DFT results

diffusion of Al along the Ru(0001)–TiN(111) coincidence boundary, TiN being Ti-terminated, 16:13 surface unit cells, twist angle 13.9°, in-plane strain in TiN of 0.3% and 0.3% by RPBE (remark: the same calculation in r2SCAN missed its lab check; an idealized interface) → E_m of the Al–vacancy complex on Ru sites, ∥ [2-1-10] 1.96 eV, E_m of the Al–vacancy complex on Ru sites, ∥ [01-10] 1.96 eV